DFT results

Crystal & Case & Method & Remark & Average length of the bonds undergoing the stretching vibration [Å] \\
\hline
α-cristobalite SiO2(101) with 4.9 single silanols per nm² & band of the Si-O stretch of OH bonded to Si (mixed with the motion of the slab's own bonds; 2 modes per cell) at the reacting site after the step O-MoCl4* + H2O → O-MoCl3(OH)* + HCl (earlier: MoCl5 binds at O-H and loses Cl as HCl), 1.6 nm² cell & rev-vdW-DF2 & the product may have lower forms & 1.644 \\
silicon (001) (clean, 2x1 reconstruction) & band of the Si-Si stretch of SiH2 bonded to two Si (mixed with the motion of the slab's own bonds; Si-Si stretch of SiH2 bonded to Si; one mode per cell) at the reacting site after the step Si2H6(g) → Si2H5* + H* (at the two atoms of one dimer (bare Si and bare Si)), simulation cell of 2.4 nm² & DFT (PBEsol) & the product may have lower forms & 2.344 \\